Calculated properties

Ga2O3 with an amorphous structure, O atom (neighbours Ga at 1.83 Å (which has 4 O), Ga at 1.92 Å (4 O), Ga at 1.98 Å (5 O); 1.82 Å from the defect) at an O vacancy (charge +2; the missing O was bonded to 3 Ga; nearest metals Ga at 2.0 Å, Ga at 2.2 Å, Ga at 2.6 Å, Ga at 3.1 Å and Ga at 3.4 Å) | r2SCAN ΔSCF (remark: not checked against measurements; a learned potential made the glass; without the cell's charged background, about 0.2 eV higher per unit of positive charge) | EB(O 1s) − ⟨EB(O 1s, defect-free film)⟩: 0.65 eV
Cu substituting for Ni at the coincidence interface of NiAl(110) with bcc Ta(110), one solute atom per 0.70 nm², matched at 2:3 surface cells, rotated by 0°, Ta strained by 0.1% and 0.1% | RPBE (remark: not checked against measurements; an idealized interface, with no sites tried inside the Ta) | segregation energy at the most stable site, relative to a substitutional site in bulk NiAl (negative = favorable segregation): -0.08 eV